When amorphous InGaZnO4 quenched at 270 K/ps (non-defective) is calculated with r2SCAN with semicore states (remark: such values missed their lab check, which had only other elements; a learned potential made the glass), the site- and sample-averaged magnitude of the quadrupolar coupling C_Q for ¹¹⁵In (8 quenched samples) is 231 MHz, the ¹¹⁵In NMR quadrupolar coupling C_Q (mean absolute value, minimum over 8 melt-quench models) is 216 MHz, the ¹¹⁵In ⟨abs(C_Q)⟩ (max over 8 quenched cells) is 247 MHz and the scatter (1σ) of the mean size of the quadrupole coupling C_Q of ¹¹⁵In (over 8 quenched samples) is 12 MHz.